When a surface Sn atom (bonded to 6 O; 1.2 Å below the surface's top heavy atom; one of 6 alike) of bare rutile SnO2(110) is calculated with r2SCAN on r2SCAN+rVV10 geometries, the Sn Bader charge (ground state) is 2.52 e and the Bader charge of Sn with the core hole (hole charge included) is 2.83 e.
When an interstitial Sn atom in sp²-bonded a-BN (charge state q = +1, arithmetic mean over cells) is calculated with r2SCAN (remark: the glass is a bond-switching model), the Sn Bader charge, transition-state configuration of migration is 0.97 e, the M$_{tot}$ (migration transition state) is 1 μ_B, the NN distance of Sn (migration transition state, TS) is 2.17 Å and the distortion energy of the amorphous matrix at the saddle point for migration is -0.67 eV.
We ran r2SCAN on an additional tin atom in the amorphous TaN matrix (largest-void insertion with ionic relaxation, mean of the per-site values) (remark: a learned potential made the glass) and found that its Bader charge of Sn at rest is 0.00 e, its Bader volume of Sn at its equilibrium site is 20.3 Å3, its magnetic moment of Sn at its equilibrium site is 0.0 μ_B and its relaxed NN distance around Sn is 2.42 Å.
We ran r2SCAN on the ($\mathrm{V_{Zn}}$ + $\mathrm{Sn_{Ga}}$) complex in monoclinic InGaZnO$_{4}$ in P2/m (Ga and Zn ordered in rows, charge -1, atom: Sn with 5 O at 1.96 to 2.05 Å, part of the defect) and found that its net Bader charge on Sn in the ground state is 2.45 e.
When a Sn atom (bonded to 4 N, and to O and Ir of the surface) of intact adsorbed Sn(NMe2)4 on Ir(111) surface with a 1/4 ML (2×2) oxygen overlayer in fcc hollow sites (coverage = 0.98/nm2) is calculated with r2SCAN on r2SCAN+rVV10 geometries (remark: partly dissociated, with a bond stretched by over 18%), the Sn Bader charge (ground state) is 1.90 e, the Bader charge of Sn with the core hole (hole charge included) is 1.95 e and the screening electrons gained by the adsorbate with the core hole (Bader count, which overstates charge transfer) is 0.90.
We ran r2SCAN+rVV10 on single Sn atom on freestanding 1H-MoS$_{2}$ monolayer with one S vacancy in the top S layer (adatom site after deposition from below) and found that its Bader effective charge of Sn, positive for electron loss is 1.08 e, its Sn magnetic moment (Hirshfeld) is 0.00 μ_B, its total spin magnetic moment is 2 μ_B, its shortest Sn-S distance is 2.57 Å and its shortest Sn-Mo distance is 3.20 Å.
When single Sn atom on freestanding GaSe monolayer with one Se vacancy in the top Se layer (adatom site after deposition from below) is calculated with r2SCAN+rVV10, the Bader effective charge of Sn, positive for electron loss is 0.59 e, the Sn magnetic moment (Hirshfeld) is 0.72 μ_B, the total spin magnetic moment is 0 μ_B and the shortest Sn-Se distance is 2.76 Å.
We ran r2SCAN (VASP) on Sn on C's site at the intrinsic stacking fault on (111) in C in Fd-3m (charge 0) and found that its net atomic charge of Sn from Bader analysis, site nearest the fault plane is 1.7 e, its minimum Sn–C separation for the site nearest the fault plane is 1.888 Å, its distance of the Sn atom from its nominal position when occupying the site nearest the fault plane is 0.02 Å, its Bader charge on Sn in the bulk-like region far from the fault is 1.7 e, its distance from Sn to its nearest C neighbor in the bulk-like region far from the fault is 1.880 Å and its off-center displacement of Sn far from the fault is 0.01 Å.